Simulation summary

According to PBEsol, tetragonal cesium tetrafluoroaluminate (CsAlF4) (space group #123) has a calculated smallest direct gap of 7.443 eV.

According to r2SCAN, tetragonal Mo1 Pb1 Y1 (space group #129) (fixed YMoGe cell) has a mean distance to the nearest neighbour of 2.816 Å and a mean distance from the Pb site to its 9 nearest neighbours of 2.855 Å.